Calculated properties

formula & symmetry & system & method & result & experiment \\
\hline
rhombohedral Ag₂NbO₆Os & R3̄ & - & PBEsol & volume 11.6 Å³/atom & - \\
hexagonal AlAs₃La₂ & P6̄m2 & external pressure of 1 GPa & PBEsol & volume 25.0 Å³/atom & - \\
orthorhombic FeMnNi₄Pt₂ & Pmm2 & - & PBE & formation energy -0.20 eV/atom & - \\
tetragonal ordered Ga₀.₅Al₀.₅Sb & P4̄m2 & uniaxially strained by +2% along [110] & PBE & lowest optical phonon at the zone centre (negative if imaginary) 59.12 cm⁻¹ & - \\
tetragonal Cd₃SeTe₂ & I4̄m2 & uniaxially strained by -2.4% along [100] & HSE06@PBE & calculated smallest direct gap 1.194 eV & - \\
Ag2PbSnSe4 & I-4 & - & PBE+D3(BJ) & electron effective mass 0.39 m_e & - \\
monoclinic Sb₂Se₃ & C2/m & - & PBE+D3(BJ)-ATM & calculated smallest direct gap 0.154 eV & Sb2Se3 (orthorhombic, Pnma): smallest direct gap 1.17 eV (298 K) \\
rock-salt InN & Fm-3m & - & LDA & Poisson's ratio (Hill average) 0.260; longitudinal speed of sound in a polycrystal 6.235 km/s; transverse speed of sound in a polycrystal 3.550 km/s; elastic Debye temperature 510.8 K & InN (P63mc): Debye temperature 660 K (calorimetric, fit over narrow temperature range, heat capacity Debye fit) \\